Calculated properties

Task: estimate the r²SCAN+rVV10 result for GaSiTe [R-3m].
Answer: ρ 4.69 g/cm3, E_compound − E_competing phases 25 meV per atom and E_coh 3.70 eV per atom

Task: estimate the r²SCAN+rVV10 result for the (211) LiSn surface [Fd-3m].
Answer: E_surf 0.23 J/m2